First-principles data

Compound & Symmetry & Case & Functional & Remark & Result \\
\hline
Ca$_3$Ga$_2$O$_6$ & I4/mmm, #139 & - & PBEsol & - & elastic constant C13 67.18 GPa; elastic constant C33 235.2 GPa; elastic constant C44 55.25 GPa; Poisson's ratio (Hill average) 0.351 \\
Si2Se & - & neutral Si-on-Se antisite in a sheet, 24-atom cell & BLYP & - & electron affinity 4.26 eV \\
zircon-type LuVO$_4$ & - & palladium substitutional on vanadium ($\mathrm{Pd_{V}}$), substituted fraction x = 1/6 & PBEsol & - & substitution energy 10.57 eV \\
W$_2$AgCuAl$_8$ & P312, #149 & neutral vacancy on the tungsten sublattice ($\mathrm{V_{W}}$) (next to 3 Ag and 9 Al), 36-site supercell & r2SCAN+SOC & - & density of states within about 0.4 eV of the Fermi level 0.420 states/eV per atom \\
HgPb$_2$Br$_4$ & C2/m, #12 & - & r2SCAN+rVV10 & - & formation energy -0.99 eV per atom \\
Ti$_6$Al$_2$O & Fm$\bar{3}$m, #225 & neutral vacancy on the aluminum sublattice ($\mathrm{V_{Al}}$), 36-site supercell & r2SCAN+D3(BJ)-ATM & doubtful: the moment doesn't fit the electron count, so bands are partly filled on this k-mesh & net spin moment of the cell 3.886 μB; largest spin moment on one atom 0.178 μB \\
In4AlN5 & Cm & (010) surface, 6.9 Å film & r2SCAN+D3(BJ) & - & electron affinity 4.47 eV \\
MgScAu & P$\bar{6}$2m, #189 & zinc substitutional on gold ($\mathrm{Zn_{Au}}$) (next to 3 Mg and 6 Sc), substituted fraction x = 1/9 & HSE06 & - & density of states within about 0.4 eV of the Fermi level 0.644 states/eV per atom \\
Sc$_3$ZrGa$_{12}$ & P4/mmm, #123 & neutral vacancy on the gallium sublattice ($\mathrm{V_{Ga}}$) (site 2 of 5), 32-site supercell & r2SCAN+rVV10 & doubtful & density of states within about 0.4 eV of the Fermi level 0.321 states/eV per atom \\
Y$_4$SiAs$_2$Se(100) surface & I$\bar{4}$m2, #119 & 5.7 Å slab & r2SCAN & - & surface energy 0.73 J/m² \\
Cu4Zn5 & I4/mmm & - & AM05 & - & volume 12.3 Å³ per atom \\
Ga6NP3As2 & Pm & neutral P interstitial, 24-atom cell, from the pure elements & r2SCAN+D3(BJ) & - & formation energy 1.48 eV \\
Ba$_2$Si(001) surface & Pnma, #62 & 19.9 Å slab & HSE06 & - & electron affinity 1.76 eV \\
beta-USi$_2$(11$\bar{2}$0) surface & - & 10.0 Å slab & HSE06 & doubtful: the cells may be in different spin or electronic states, so their differences needn't come from the stated change & density of states within about 0.2 eV of the Fermi level 0.428 states/eV per atom; spin polarisation near the Fermi level -28.46 %; largest spin moment on one atom 2.159 μB \\
IrCo7 & Fm-3m & neutral Ir-on-Co antisite (next to 12 Co), 32-atom cell & r2SCAN & - & mean outward shift of the defect site's first shell of neighbours 0.039 Å; largest shift of a host atom 0.039 Å \\
Ca3RhSn3 & C2/m & (001) surface, 14.2 Å film & PBEsol & - & surface energy 0.78 J/m² \\
SrGaBi & Pnma, #62 & neutral gallium-on-bismuth antisite defect ($\mathrm{Ga_{Bi}}$), 24-atom cell, chemical potentials of the pure elements & r2SCAN+SOC & doubtful: it includes the strain energy of another functional's geometry & formation energy 1.21 eV \\
TiCoNiZn & F-43m & (110) surface, 6.1 Å film & HSE06 & doubtful: it includes the strain energy of another functional's geometry & surface energy 2.08 J/m² \\
VNiGe(001) surface & P2$_1$/m, #11 & 13.4 Å slab & HSE06 & doubtful: it includes the strain energy of another functional's geometry & surface energy 3.22 J/m² \\
Ta$_4$Rh$_3$ & P6/mmm, #191 & neutral vacancy on the rhodium sublattice ($\mathrm{V_{Rh}}$), 28-site supercell & OFR2 & - & density of states within about 0.4 eV of the Fermi level 0.793 states/eV per atom \\
Mg$_3$Y$_3$Ir$_2$Al & P31m, #157 & silver substitutional on iridium ($\mathrm{Ag_{Ir}}$), substituted fraction x = 1/6 & r2SCAN+rVV10 & - & density of states within about 0.4 eV of the Fermi level 0.599 states/eV per atom \\
RuBiO$_4$(001) surface & P2$_1$/c, #14 & 3.7 Å slab & MACE-MPA-0 (machine-learned potential) & - & surface energy 0.48 J/m² \\
Au8Al & I4/mmm & (101) surface, 10.8 Å film & PBEsol & - & mean distance to the nearest neighbour 2.724 Å; distance between the film's outermost nuclei 9.400 Å; shortest distance between two atoms 2.616 Å \\
HfZrCoSi$_2$(010) surface & C2/m, #12 & 5.8 Å slab & r2SCAN & - & theoretical band gap 0.00 eV \\